Computed values

MgZnO$_{2}$ (Pmc21) with 12.5% of the Mg sites occupied by Sb (2.6×10²¹ cm⁻³), ordered alloy, periodic neutral dopants, undoped r2SCAN lattice, site symmetry m, no SOC | r²SCAN (remark: not checked against measurements; the host is distorted throughout the cell; another form is close in energy, and other methods may prefer it) | mean energy of the minority-spin Sb p level in the conduction band (above the valence band edge): 4.60 eV | bottom of the minority-spin Sb p level in the conduction band (above the valence band edge): 3.69 eV | top of the minority-spin Sb p level in the conduction band (above the valence band edge): 6.33 eV | filling of the minority-spin Sb p level in the conduction band: 0.0 % | share on Sb of the minority-spin Sb p level in the conduction band: 39 %